Simulation summary

Task: estimate the rVV10 result for CaPdAlGe (R3m).
Answer: density of states within about 0.2 eV of the Fermi energy 0.555 states/eV per atom and mean magnitude of the group velocity on the Fermi surface 4.840 10⁵ m/s

Q: What does DFT (LDA) give for Ga3AlNAs3 (Pm)?
A: The lowest zone-center optical phonon frequency (negative if imaginary) is 43.30 cm-1.